## glassy SiO<sub>2</sub>, reaction Si-O + HBr → Si-Br + H-O of one molecule with one Si-O bond, at one 1.62 Å bond picked for a low product, with the attacked Si bonded to 4 O, and the leaving O to 2 Si at an angle of 143° to the bond, with the molecule beside it, before it reacts
r2SCAN+rVV10 results
remark: a learned potential made the glass
r(Si_attacked–O_leaving): 1.63 Å
Si–Br distance (attacked atom to the molecule's Br): 3.68 Å
interatomic distance between the reacting molecule's Br and the migrating H: 1.43 Å
distance between the leaving O and the transferred H: 2.85 Å

## a-SiO<sub>2</sub> (1 OH per 6 Si, Si<sub>36</sub>O<sub>75</sub>H<sub>6</sub> supercell), reaction Si-O + H2O → Si-OH + H-O of one molecule with one Si-O bond, at one 1.62 Å bond picked for a low product, with the attacked Si bonded to 4 O, and the leaving O to 2 Si at an angle of 152° to the bond, in the product
r2SCAN+rVV10 results
remark: the glass is a bond-switching model
r(Si_attacked–O_leaving): 3.74 Å
Si–O distance (attacked atom to the molecule's O): 1.63 Å
interatomic distance between the reacting molecule's O and the migrating H: 1.58 Å
distance between the leaving O and the transferred H: 0.99 Å